{"compound": "GeH4 on the Ge(100)-(2×1):H surface, one H on every dimer atom", "system": "molecular adsorption, coverage 0.78 nm⁻²", "method": "r2SCAN+rVV10", "deformation energy of the substrate [eV]": 0.00, "energy cost of distorting the adsorbate from its free geometry to its adsorbed geometry [eV]": 0.00, "interaction energy (E_int) of the distorted fragments, adsorbate and surface [eV]": -0.21, "nonlocal dispersion contribution to the adsorption energy [eV]": -0.15, "ZPE change on adsorption [eV]": 0.03, "highest harmonic wavenumber of the adsorbate [1/cm]": 2168}